Computed values

Formula & Symmetry & Case & Method & Remark & Highest-frequency Γ mode without LO–TO splitting [cm⁻¹] \\
\hline
BeHg3S2Se2 & No. 160 & - & r2SCAN meta-GGA & without LO-TO splitting & 595 \\
Ga2Al2N3Sb & No. 8 & - & DFT-LDA & without LO-TO splitting & 869 \\
Hg2Mg5S7 & No. 119 & - & DFT (PBEsol) & without LO-TO splitting & 397 \\
Li4UO5 & I4/m & +2.25% biaxial strain in the (001) plane & N12 & without LO-TO splitting & 704 \\